Relaxed structures from a DFT study of a vacancy of Al next to interstitial H in Al2O3 (C2/m); on the Al site with 4 O at a mean 1.77 Å

They can include metastable forms, forms that only their symmetry keeps from distorting, and reference structures, such as a clean host or a free molecule. Many lattices were held, and may come from another functional. Learned potentials proposed many of the starting structures, and made any amorphous part.

A supercell with the defect (75 Al, 1 H and 114 O atoms, charge +1, net moment 3 μB), relaxed in HSE06:
190
Lattice="1.3533 11.64 -5.4554 -10.4556 5.82 -5.4297 3.1978 7.275 10.8979" pbc="T T T"
Al -8.439 14.555 -9.277
Al -8.432 17.461 -9.277
O -8.043 11.64 -7.575
O -8.037 14.551 -7.569
O -8.043 17.47 -7.568
Al -5.213 13.089 -7.051
Al -5.217 16.001 -7.052
O -4.254 11.629 -6.793
O -4.283 14.543 -6.764
Al -2.447 14.553 -6.453
Al -8.344 10.187 -6.433
Al -2.447 11.677 -6.377
Al -8.344 13.096 -6.435
Al -8.343 16.01 -6.433
O -6.507 10.186 -5.802
O -0.614 11.619 -5.838
O -6.506 13.085 -5.809
O -6.511 16.004 -5.807
O -6.502 18.913 -5.81
O -8.493 8.732 -5.067
O -8.502 11.638 -5.074
O -2.588 13.099 -5.063
O -8.496 14.546 -5.07
O -2.596 15.991 -5.09
O -2.597 10.188 -5.043
Al -6.658 5.812 -4.44
Al -6.662 8.726 -4.438
Al -0.758 10.19 -4.445
Al -6.668 11.639 -4.439
Al -0.75 13.106 -4.435
Al -6.664 14.551 -4.442
Al -6.663 17.459 -4.445
Al -6.646 20.36 -4.436
O -4.815 8.722 -4.125
O 1.082 10.19 -4.136
O -4.819 11.637 -4.129
O 1.086 13.096 -4.139
O -4.821 14.55 -4.115
O -4.816 17.461 -4.12
Al -3.89 7.262 -3.821
Al -3.892 10.181 -3.809
Al -3.893 13.094 -3.822
Al -3.885 16.004 -3.833
O -6.959 4.351 -3.306
O -6.966 7.27 -3.306
O -1.061 8.729 -3.323
O -6.959 10.183 -3.301
O -1.055 11.653 -3.317
O -6.963 13.093 -3.303
O -1.047 14.581 -3.3
O -6.973 16.005 -3.308
O -6.971 18.91 -3.304
O -6.988 21.822 -3.307
O -3.48 4.357 -2.127
O -3.474 7.272 -2.121
O -3.479 10.184 -2.109
O -3.478 13.094 -2.122
O -3.458 16.013 -2.125
O -3.46 18.91 -2.124
Al -0.67 5.821 -1.616
Al -6.564 7.27 -1.598
Al -0.662 8.739 -1.614
Al -6.533 10.186 -1.599
Al -0.655 11.66 -1.606
Al -6.536 13.094 -1.602
Al -0.707 14.585 -1.586
Al -6.563 16.013 -1.602
Al -6.565 18.908 -1.598
Al -6.563 21.824 -1.606
O 0.264 4.366 -1.317
O -5.63 5.814 -1.313
O 0.264 7.277 -1.321
O -5.622 8.722 -1.311
O 0.27 10.195 -1.326
O -5.607 11.641 -1.311
O 0.258 13.134 -1.322
O -5.624 14.559 -1.316
O -5.618 17.462 -1.315
O -5.635 20.368 -1.317
O 0.283 16.008 -1.1
Al -3.794 5.816 -0.992
Al -3.789 8.728 -0.982
Al -3.775 11.642 -0.972
Al 2.109 13.101 -0.997
Al -3.799 14.546 -0.994
Al -3.757 17.461 -0.994
Al -3.804 20.381 -0.999
O -1.961 2.897 -0.363
O -1.957 5.816 -0.359
O -1.952 8.735 -0.358
O -7.826 10.186 -0.355
O -1.947 11.651 -0.355
O -7.828 13.094 -0.357
O -1.997 14.55 -0.358
O -1.904 17.46 -0.241
Al 0.033 17.46 0.031
O -3.945 7.286 0.37
O -3.936 10.186 0.394
O 1.956 11.647 0.358
O -3.946 13.093 0.387
O 2.004 14.549 0.36
O -3.977 16.013 0.377
O -3.98 18.908 0.375
O -3.948 21.824 0.379
Al -2.112 4.342 0.967
Al -2.108 7.306 0.97
Al -2.104 10.193 1.015
Al -8.081 11.638 1.031
Al -2.098 13.104 1.005
Al -2.213 16.007 1.001
Al -2.215 18.913 0.998
O -0.279 16.001 1.106
O -0.281 18.919 1.107
O -0.286 4.359 1.333
O -0.283 7.286 1.333
O -6.17 8.729 1.344
O -0.265 10.197 1.321
O -6.2 11.64 1.34
O -0.245 13.143 1.326
O -6.18 14.543 1.339
O -6.198 17.459 1.335
O -6.186 20.379 1.327
Al 0.667 2.911 1.602
Al 0.642 5.822 1.58
Al -5.234 7.276 1.624
Al 0.665 8.739 1.6
Al -5.25 10.196 1.622
Al 0.662 11.662 1.606
Al -5.249 13.084 1.625
Al 0.73 14.595 1.603
Al -5.269 16.007 1.628
Al -5.273 18.915 1.623
O -2.441 5.822 2.048
O -2.397 11.649 2.142
O -2.403 14.57 2.141
O -2.409 20.349 2.139
O -2.396 8.708 2.155
O -2.416 17.46 2.166
H -2.693 5.822 2.975
O 1.056 2.924 3.312
O 1.067 5.819 3.27
O 1.052 8.716 3.312
O -4.836 10.189 3.327
O 1.054 11.634 3.316
O -4.833 13.095 3.331
O 1.045 14.57 3.319
O -4.841 16.009 3.328
O 1.047 20.347 3.323
O 1.036 17.46 3.368
Al -2.009 14.546 3.849
Al -2.06 8.699 3.868
Al -2.009 11.625 3.851
Al -2.017 17.458 3.863
O -1.097 10.151 4.137
O -6.983 11.639 4.144
O -1.082 13.09 4.137
O -6.984 14.55 4.145
O -1.058 16.013 4.105
Al 0.872 4.368 4.441
O -1.072 7.273 4.356
Al 0.87 7.271 4.439
Al 0.757 13.084 4.444
Al 0.753 10.177 4.454
Al -5.139 11.64 4.47
Al -5.138 14.549 4.465
Al 0.748 15.965 4.516
O -3.351 8.732 5.095
O 2.597 10.189 5.071
O -3.303 11.632 5.097
O 2.585 13.101 5.07
O -3.302 14.556 5.09
O 2.58 16.028 5.056
O 0.573 5.82 5.669
O 0.648 8.73 5.815
O 0.6 11.632 5.813
O -5.292 13.095 5.832
O 0.603 14.548 5.825
Al 2.45 8.732 6.447
Al 2.424 11.635 6.437
Al -3.454 10.175 6.455
Al 2.436 14.543 6.45
O -1.601 10.135 6.784
O -1.62 13.079 6.781
Al -0.625 8.683 7.062
Al -0.693 11.614 7.064
O 2.112 7.274 7.58
O 2.127 10.182 7.582
O 2.126 13.092 7.576
Al 2.543 7.275 9.281
Al 2.535 10.183 9.286

A supercell with the defect (75 Al, 1 H and 114 O atoms, charge +1, net moment 1 μB), relaxed in HSE06:
190
Lattice="1.3533 11.64 -5.4554 -10.4556 5.82 -5.4297 3.1978 7.275 10.8979" pbc="T T T"
Al -8.462 14.639 -9.276
O -8.064 11.624 -7.578
O -8.071 14.566 -7.566
O -7.977 17.462 -7.481
Al -5.2 13.093 -7.07
Al -5.204 16.02 -7.074
O -4.264 11.642 -6.767
O -4.275 14.557 -6.787
Al -8.359 10.191 -6.451
Al -8.349 13.087 -6.462
Al -2.427 14.554 -6.453
Al -8.372 15.966 -6.386
O -6.513 13.097 -5.858
O -6.51 10.178 -5.825
O -6.52 16.024 -5.838
O -6.518 18.913 -5.815
O -0.566 11.639 -5.709
Al 1.306 11.634 -5.389
O -8.48 8.719 -5.059
O -2.607 10.188 -5.085
O -8.492 11.641 -5.065
O -2.611 13.099 -5.099
O -2.595 16.001 -5.087
O -8.491 14.534 -5.047
Al -6.651 11.601 -4.506
Al -6.642 14.596 -4.495
Al -6.615 5.824 -4.425
Al -6.634 8.743 -4.406
Al -0.809 10.188 -4.412
Al -0.813 13.082 -4.413
Al -6.663 17.479 -4.419
Al -6.651 20.389 -4.423
O 1.046 10.219 -4.28
O 1.046 13.044 -4.278
O -4.806 8.735 -4.122
O -4.846 11.656 -4.114
O -4.838 14.56 -4.127
O -4.82 17.49 -4.139
Al -3.858 7.286 -3.826
Al -3.892 10.2 -3.83
Al -3.898 13.107 -3.85
Al -3.89 16.028 -3.847
O -7.036 13.097 -3.404
O -6.973 4.381 -3.326
O -6.97 7.268 -3.319
O -1.062 8.721 -3.309
O -6.948 10.206 -3.311
O -1.137 11.63 -3.271
O -1.06 14.547 -3.314
O -6.939 15.996 -3.317
O -6.942 18.943 -3.304
O -6.963 21.866 -3.293
O -3.41 13.103 -2.189
O -3.48 4.37 -2.127
O -3.486 7.287 -2.116
O -3.487 10.188 -2.13
O -3.491 16.008 -2.143
O -3.522 18.916 -2.134
Al -0.658 5.776 -1.604
Al -6.566 7.311 -1.604
Al -0.668 8.711 -1.601
Al -6.558 10.296 -1.599
Al -0.666 11.634 -1.599
Al -0.666 14.539 -1.607
Al -6.552 15.913 -1.605
Al -0.668 17.458 -1.614
Al -6.549 18.926 -1.593
Al -6.569 21.919 -1.58
O 0.26 4.293 -1.321
O -5.637 5.841 -1.325
O 0.264 7.25 -1.315
O -5.657 8.781 -1.324
O 0.281 10.18 -1.33
O 0.29 13.081 -1.337
O 0.263 15.998 -1.318
O -5.658 17.432 -1.323
O -5.648 20.427 -1.314
O -5.594 11.675 -1.164
O -5.597 14.524 -1.168
Al -3.791 5.828 -0.986
Al -3.809 8.747 -0.979
Al -3.741 11.659 -1.031
Al -3.747 14.537 -1.036
Al -3.819 17.444 -0.997
Al -3.81 20.346 -1.001
Al 2.095 13.135 -0.939
O -1.97 2.898 -0.378
O -1.953 5.809 -0.361
O -1.957 8.731 -0.358
O -7.878 10.201 -0.352
O -1.949 11.632 -0.35
O -1.953 14.554 -0.363
O -1.973 17.464 -0.375
O -7.832 13.093 -0.168
Al -5.906 13.099 -0.089
O -3.997 13.096 0.234
O -3.951 7.284 0.373
O -3.936 10.189 0.388
O 1.954 11.643 0.408
O 1.955 14.56 0.38
O -3.942 15.998 0.379
O -3.967 18.915 0.361
O -3.939 21.836 0.38
Al -8.119 11.577 0.943
Al -2.097 4.351 0.995
Al -2.11 7.268 1.001
Al -2.123 10.179 1.007
Al -2.213 13.091 1.001
Al -2.136 15.996 0.998
Al -2.138 18.904 0.983
O -0.249 4.308 1.328
O -0.261 7.251 1.329
O -6.166 8.813 1.328
O -0.274 10.175 1.331
O -0.309 13.093 1.322
O -0.297 15.994 1.331
O -6.158 17.393 1.336
O -0.301 18.915 1.315
O -6.153 20.394 1.338
O -6.248 11.809 1.416
O -6.247 14.385 1.415
Al 0.646 2.795 1.613
Al 0.659 5.778 1.614
Al -5.253 7.326 1.609
Al 0.653 8.716 1.626
Al -5.235 10.306 1.6
Al 0.634 11.646 1.619
Al 0.636 14.538 1.613
Al -5.237 15.894 1.599
Al 0.612 17.454 1.608
Al -5.262 18.897 1.609
O -2.408 5.808 2.131
O -2.412 8.718 2.142
O -2.446 11.639 2.15
O -2.452 14.543 2.149
O -2.426 17.461 2.133
O -2.42 20.366 2.127
Al -6.545 13.095 2.768
O 1.048 2.887 3.32
O 1.074 5.81 3.322
O 1.076 8.728 3.328
O -4.843 10.19 3.312
O 1.065 11.646 3.32
O 1.068 14.551 3.312
O -4.839 15.993 3.312
O 1.101 17.489 3.3
O 1.098 20.346 3.301
O -4.845 13.093 3.492
Al -2.011 8.716 3.846
Al -1.984 11.639 3.836
Al -1.974 14.554 3.834
Al -2.004 17.466 3.832
O -1.069 7.266 4.134
O -1.076 10.175 4.133
O -6.916 11.779 4.101
O -1.062 13.094 4.139
O -6.915 14.407 4.102
O -1.059 16.018 4.118
Al 0.738 4.352 4.422
Al 0.802 7.269 4.431
Al 0.754 10.197 4.435
Al 0.781 16.011 4.446
Al -5.033 11.508 4.527
Al 0.783 13.102 4.461
Al -5.027 14.676 4.529
Al 0.795 18.918 4.482
O -3.323 8.735 5.08
O 2.591 10.164 5.078
O -3.268 11.63 5.104
O 2.614 13.093 5.085
O -3.261 14.562 5.104
O 2.585 16.016 5.067
O -5.326 13.096 5.623
O 0.567 5.823 5.827
O 0.574 8.723 5.827
O 0.626 11.628 5.823
O 0.625 14.548 5.82
Al 2.343 8.797 6.372
Al 2.462 11.637 6.447
Al 2.466 14.553 6.442
Al -3.451 10.171 6.473
O -1.623 10.196 6.786
O -1.596 13.102 6.78
Al -0.729 8.727 7.064
Al -0.667 11.643 7.066
O 2.143 10.15 7.59
O 2.166 13.081 7.579
O 2.122 7.276 7.652
H 1.496 7.271 8.395
Al 2.529 10.079 9.304
